{"compound": "(010)-oriented monoclinic ZrO2 between two (001)-oriented TiN electrodes with O added at an areal density of 5.5 nm⁻²", "system": "added Mg atom (bonded to 5 O at 1.99 to 2.19 Å; 3.2 Å into the monoclinic ZrO2(010) from the electrode's outer plane) at Mg on Zr's site (3.2 Å into the monoclinic ZrO2(010) from the electrode's outer plane) in a stack", "method": "LAK ΔSCF on r2SCAN geometries", "remark": "atoms' shifts narrowly missed their lab check; one small model of the interface; includes a wider rearrangement of the stack; the oxide's binding energies are probably too high", "Mg 2p XPS peak position in binding energy (E_F = 0, calibrated to one measured peak) [eV]": 50.34}